Task: estimate the r²SCAN result for MgB2GeO6 in R-3.
Answer: a 4.573 Å, c lattice constant 14.40 Å, crystal density 4.097 g/cc, mean distance to the closest neighbouring atom 1.502 Å, distance from boron to the closest atom in its first coordination shell 1.376 Å and distance from B to its farthest first-shell neighbor 1.376 Å

Q: What does r²SCAN give for NiAg2 in I4/mmm?
A: The crystal density is 10.21 g/cc, the mean distance to the closest neighbouring atom is 2.657 Å, the a is 2.805 Å, the c lattice constant is 11.35 Å and the average distance from the Ag site to its 12 nearest neighbors is 2.793 Å.

Q: What does PET-OMAD-S (machine-learned potential) give for SiSn in Pmna, orthorhombic?
A: The average volume per atom is 26.2 Å³/atom.

Task: estimate the SevenNet-0+D3(BJ) (machine-learned potential) result for ZrTeHBr in R3m, rhombohedral (cell parameters taken from ZrTeHI).
Answer: lowest optical-branch frequency at the BZ center (negative for an imaginary mode) 61.65 cm-1

Q: What does SCAN give for fluorite-type PtSn2 ((110) biaxial strain, ε = +2.4%)?
A: The electronic density of states near the Fermi level (within about 0.2 eV) is 0.324 states/eV per atom and the average vF is 8.645 10⁵ m/s.

Task: estimate the GGA-PBEsol result for SrCoCu2O4 in P4/mmm.
Answer: average volume per atom 12.9 Å³/atom

Q: What does PBEsol+U give for MgNiO2 in Pmmm, orthorhombic (under uniaxial strain of -4.5% in the [001] direction)?
A: The magnetic moment is 0.00 Bohr magnetons per atom.

Task: estimate the HSE result for Mn2FeCo3Si6 in C2/m, monoclinic.
Answer: computed bandgap 0.00 eV